According to r²SCAN, SrGe(AsO4)2 (C2/m, no. 12) has a zz component of the Sr electric-field-gradient tensor in its principal axis system of -8.87 ×10²¹ V/m², a η of the EFG at Sr of 0.31, an abs(CQ) for Sr of 65.4 MHz, a highest Sr NQR frequency of 10.8 MHz, a zz component of the Ge electric-field-gradient tensor in its principal axis system of -4.35 ×10²¹ V/m² and a η of the EFG at Ge of 0.21. At the r2SCAN+U level, β-copper(II) diphosphate (C2/m, no. 12) shows a zz component of the Cu electric-field-gradient tensor in its principal axis system of -18.5 ×10²¹ V/m², a η of the EFG at Cu of 0.03, an abs(CQ) for Cu of 98.3 MHz, a highest Cu NQR frequency of 49.1 MHz, a zz component of the P electric-field-gradient tensor in its principal axis system of 6.40 ×10²¹ V/m² and a η of the EFG at P of 0.28.